{"compound": "GaN", "system": "Be-P pair (Be_Ga–P_N), Cs-symmetric defect, net charge 0", "method": "PBEsol at r²SCAN's lattice", "mean separation of the defect's beryllium atom from 3 neighbouring nitrogen atoms [angstrom]": 1.740}